DFT results

amorphous silicon-carbon-hydrogen (67 at.% Si, 13 at.% C and 20 at.% H, mass density 2.402 g cm⁻³) by r2SCAN+rVV10 (remark: a learned potential made the glass; the alloy has partly unmixed) => pressure 3.9 GPa
a-Si–C–N (49 at.% Si, 40 at.% C and 11 at.% N, mass density 2.613 g cm⁻³) by r2SCAN+rVV10 (remark: a learned potential made the glass; the glass is under strong stress) => pressure -12.5 GPa
amorphous silicon-nitrogen-hydrogen (43 at.% Si, 31 at.% N and 26 at.% H, mass density 2.495 g cm⁻³) by r2SCAN+rVV10 (remark: a learned potential made the glass) => pressure 3.0 GPa
amorphous N55Si45 at 2.443 g/cm³ by r2SCAN+rVV10 (remark: a learned potential made the glass) => pressure -7.2 GPa
a-Si–B–C–N (46 at.% Si, 15 at.% B, 11 at.% C and 28 at.% N, mass density 2.865 g cm⁻³) by r2SCAN+rVV10 (remark: a learned potential made the glass) => pressure 2.5 GPa
amorphous carbon-hydrogen (64 at.% C and 36 at.% H, mass density 2.627 g cm⁻³) by r2SCAN+rVV10 (remark: a learned potential made the glass; the glass is under strong stress) => pressure 29.6 GPa
a-Si–N (58 at.% Si and 42 at.% N, mass density 2.717 g cm⁻³) by r2SCAN+rVV10 (remark: a learned potential made the glass) => pressure -2.4 GPa
amorphous silicon-nitrogen-hydrogen (66.6 at.% Si, 33.2 at.% N and 0.2 at.% H, mass density 2.9 g cm⁻³) by r2SCAN+rVV10 (remark: a learned potential made the glass) => pressure 6.3 GPa
amorphous Si71H24B5 at 1.995 g/cm³ by r2SCAN+rVV10 (remark: a learned potential made the glass; the alloy has partly unmixed) => pressure -0.2 GPa
amorphous silicon-boron-nitrogen-hydrogen (11 at.% Si, 39 at.% B, 27 at.% N and 23 at.% H, mass density 2.801 g cm⁻³) by r2SCAN+rVV10 (remark: a learned potential made the glass; the glass is under strong stress) => pressure 16.0 GPa
amorphous boron-carbon-hydrogen (7 at.% B, 74 at.% C and 19 at.% H, mass density 2.886 g cm⁻³) by r2SCAN+rVV10 (remark: a learned potential made the glass; the glass is under strong stress) => pressure 22.1 GPa
a-Si₃N₃H₄ (mass density 2.188 g cm⁻³) by r2SCAN+rVV10 (remark: a learned potential made the glass) => pressure 2.9 GPa